Simulation summary

compound, symmetry, system, functional, result
orthorhombic ordered Cs0.75Rb0.25Br, "Cmmm, orthorhombic", "Te_Br (next to 5 Cs and 1 Rb), substituted fraction x = 1/16", HSEsol, theoretical maximum gap around the Fermi energy 2.518 eV; theoretical occupied-unoccupied gap 1.241 eV; net spin magnetization integrated over the cell 1 μB; maximum local spin moment 0.790 μB
rhombohedral Ta2NbCo9, "R-3m, rhombohedral", -, MACE-MPA-0 (machine-learned potential), V/N 12.2 Å^3/atom
rhombohedral TiSn3S8, "R-3m, rhombohedral", "P_S (next to 2 Sn and 1 Ti), substituted fraction x = 1/16", r2SCAN+rVV10, theoretical maximum gap around the Fermi energy 0.567 eV; theoretical occupied-unoccupied gap 0.567 eV
monoclinic InAlPSb, "Cc, monoclinic", "(010) surface plane, 17.0 Å slab", DFT (PBEsol), valence band maximum below the vacuum level 4.97 eV
rhombohedral AcGaF6, "R-3m, rhombohedral", -, r2SCAN+D4, ΔE_f -3.77 eV per atom
tetragonal MnAl2Ga, "P42/mnm, tetragonal", -, PBEsol+SOC, net magnetization 0.25 μ_B/atom
FePt2Ni8, -, "slab cut parallel to the (100) plane, about 12 Å thick, orientation given in the ordered crystal's axes, with palladium in place of the outermost platinum", DFT (PBEsol), mean nearest-neighbour (NN) spacing 2.423 Å; geometric thickness (center to center of the outermost atoms) 11.60 Å; distance from a substituted site to the nearest host atom in the film 2.497 Å
NbMoPt2Al4, Pmm2, "neutral Pt vacancy (next to 6 Al, 2 Mo, 2 Nb and 2 Pt), 32-atom cell, from the pure elements", DFT (PBEsol), defect formation energy 1.73 eV